Simulation summary

Formula, Symmetry, Case, Method, Remark, Computed min. direct gap [eV]
rhombohedral ordered Zr₀.₅Ti₀.₅NiGe, "R3m, #160", "(112̄0) facet, film 8.1 angstroms in thickness", N12, doubtful: the gap is so narrow that the bands may be crossed or inverted, 0.124